* V2Se3 (P21/m): PBEsol+DMFT largest long-lived d-shell local moment in the paramagnetic state 0.639 Bohr magnetons, highest instantaneous on-site magnetic moment of the d electrons 1.973 Bohr magnetons, quasiparticle mass enhancement 1/Z 1.680
* CoPt3 (Pm-3m): PBEsol+DMFT largest long-lived d-shell local moment in the paramagnetic state 1.759 Bohr magnetons, highest instantaneous on-site magnetic moment of the d electrons 1.986 Bohr magnetons
* MgVN2 (R-3m): PBEsol+DMFT largest long-lived d-shell local moment in the paramagnetic state 0.392 Bohr magnetons, highest instantaneous on-site magnetic moment of the d electrons 1.662 Bohr magnetons, quasiparticle mass enhancement 1/Z 1.468
* MoW2Ni3P3 (molybdenum tungsten nickel phosphide) (Amm2): PBEsol+DMFT largest long-lived d-shell local moment in the paramagnetic state 0.159 Bohr magnetons, highest instantaneous on-site magnetic moment of the d electrons 1.749 Bohr magnetons, quasiparticle mass enhancement 1/Z 1.118